compound  space group  theory  remark  formation energy [eV/atom]
Ni$_{3}$TeP$_{3}$Cl$_{3}$  R3  DFT-LDA  doubtful: it includes the strain energy of another functional's geometry  -0.27